Computed values

## Pb3CdS4 [Imm2], (100) surface, 8.1 Å film
HSE12+SOC results
computed minimum direct band gap: 2.307 eV